Computed values

- bare α-MoO3(010), ligand transfer O* + CH3COCl → O-CO(CH3)* + Cl*, which hands Cl to a top Mo atom (originally bonded to 6 O), 1.29 nm² cell: r2SCAN+rVV10 (remark: the slab may be too thin) d_Cl-Mo (new bond, product) 2.50 Å, d_C-O (new bond, product) 1.38 Å